When the gas-phase reaction YCp3(CO) → YCp3 + CO is calculated with a collision-limit estimate on PBE0-D3(BJ) (remark: not checked against measurements; at the collision or kT/h limit), the log10 of an upper bound on the high-pressure rate constant in s⁻¹ (400 °C) is 13.1. We ran r²SCAN on an unsupported 0.42-nm-thick nanosheet with (110) faces, made of cubic AlIr in #221 (2 atomic layers) (remark: this method missed its lab check on elements' work functions) and found that its work function is 5.06 eV. When an O atom (neighbours Zn at 2.04 Å (which has 4 O), Zn at 2.05 Å (4 O), Zn at 2.13 Å (4 O), In at 2.16 Å (5 O); 3.33 Å from the defect) at an O vacancy holding one H (charge +1; as H on metal; the missing O was bonded to 2 Ga and 1 Zn; nearest metals Ga at 1.9 Å, Zn at 2.7 Å, Ga at 3.1 Å, Zn at 3.2 Å and Ga at 3.3 Å) in low-density amorphous structure of InGaZnO4 at 5.24 grams per cubic centimetre is calculated with r²SCAN (remark: such values missed their lab check; a learned potential made the glass; the sign means little, as η is near 1), the quadrupole coupling C_Q of ¹⁷O is -2.10 MHz and the field-gradient asymmetry η is 0.91. We ran RPBE on diffusion of the interstitial C along the Σ5 (310)[001] symmetric tilt grain boundary in CsCl-type NiAl (remark: not checked against measurements) and found that its migration barrier (along [001]) is 0.42 eV, its migration barrier (along [1-30]) is 1.53 eV, its migration barrier in the easiest direction minus the bulk's is 0.01 eV and its migration barrier in the easiest direction minus the bulk's, plus the segregation energy is -1.56 eV. When the reaction Si3H8(g) → Si2H5* + SiH3* (dissociative adsorption) at the two atoms of one dimer (bare Si and bare Si) on otherwise H-covered Si(001)-2×1 (2.36 nm² cell) is calculated with transition-state theory on HSE06-D3(BJ)//r2SCAN+rVV10 with a ωB97M-V cluster correction (remark: r2SCAN+rVV10 missed its lab check on barriers; a lower path may exist), the log10 of the rate of crossing the barrier in s⁻¹ (from the gas at 1 Torr, per free site, 400 °C) is -0.1, the log10 of the rate of crossing the barrier in s⁻¹ (from the gas at 1 Torr, per free site, 600 °C) is 0.2, the log10 of the rate of crossing the barrier in s⁻¹ (from the gas at 1 Torr, per free site, 800 °C) is 0.4, the log10 of the rate of crossing the barrier in s⁻¹ (from the gas at 1 Torr, per free site, 1000 °C) is 0.5, the log10 of the rate constant of crossing the barrier in s⁻¹ (from the adsorbed state, 400 °C) is 7.2 and the log10 of the rate constant of crossing the barrier in s⁻¹ (from the adsorbed state, 600 °C) is 8.5. We ran scalar-relativistic r2SCAN on an isolated neutral Mn–Br atom pair (lowest electronic state found, spin-unrestricted) and found that its expectation value of S² (0.25 Å apart) is 2.01, its expectation value of S² (0.3 Å apart) is 2.01, its expectation value of S² (0.35 Å apart) is 2.00, its expectation value of S² (0.4 Å apart) is 2.01, its expectation value of S² (0.45 Å apart) is 2.01 and its expectation value of S² (0.5 Å apart) is 2.04. We ran PBEsol + a Boltzmann size-effect model on B19 RhMo in #51 ((100) top surface, current along [010], single crystal with fully diffuse surfaces) (remark: not checked against measurements; its bulk resistivity comes from a calculation that missed its lab check; the lattice has imaginary phonons at 295 K in one or more functionals) and found that its thin-film resistivity at 295 K (5 nm thick) is 13.1 μΩ cm, its thin-film resistivity at 295 K (10 nm thick) is 11.4 μΩ cm and its thin-film resistivity at 295 K (20 nm thick) is 10.5 μΩ cm. When a C-for-Si substitution in orthorhombic HfSi in #62 is calculated with r²SCAN (remark: not checked against measurements), the formation energy relative to that of C's most stable site (extreme Hf-rich limit, where a native defect costs no energy) is 0.00 eV, the formation energy relative to that of C's most stable site (extreme Si-rich limit, where a native defect costs no energy) is 1.83 eV and the formation energy relative to that of C's most stable site (chemical potentials midway between their two extremes) is 0.00 eV. When the reaction SiHCl(g) → SiHCl* (addition to dangling bonds; the Si atom bridges the two sites) at two neighbouring atoms of a step's edge (bare C and bare C) on 4H-polytype SiC, (0001) surface with bilayer steps, remaining dangling bonds terminated by H (2.62 nm² cell) is calculated with r2SCAN+rVV10, the zero-point correction to the activation barrier (from the adsorbed state) is -0.02 eV, the zero-point correction to the transition-state energy (relative to the separated reactants) is 0.12 eV and the zero-point correction to the reaction energy (from the separated reactants to the product) is 0.13 eV. When an unsupported 0.93-nm-thick nanosheet with (111) faces, made of cubic NiSi2 in #225 (9 atomic layers, both faces Si-terminated and cut 0.78 Å above the next Ni layer) is calculated with RPBE on rescaled r2SCAN geometries (remark: this method missed its lab check on elements' work functions), the work function is 4.44 eV. We ran HSE06+rVV10 on r2SCAN+rVV10 geometries on one Sn atom on free-standing monolayer 1H-WSe2 with a vacancy of one W and three of its Se neighbours (cut from the upper face) (remark: the same calculation in r2SCAN+rVV10 missed its lab check) and found that its binding energy (at its deepest site, against the free atom, positive if bound) is 3.47 eV, its energy relative to the free atom (at the transition state for passing through) is -2.87 eV, its energy relative to an adatom on the pristine sheet (at its deepest site) is -2.48 eV and its energy relative to an adatom on the pristine sheet (at the transition state for passing through) is -1.89 eV. When Fe on Ga's site in wurtzite GaN in P63mc (neutral, 5 unpaired electrons, 1e20 defects/cm³, 300 K, relaxation-time approximation) is calculated with r2SCAN + T-matrix and Boltzmann transport (remark: this method missed its lab check; leaves out scattering by the defect's spin or reorientation), the phonon frequency (below which 50% of the heat is carried) is 3.2 THz and the phonon mean free path (below which 50% of the heat is carried) is 390 nm.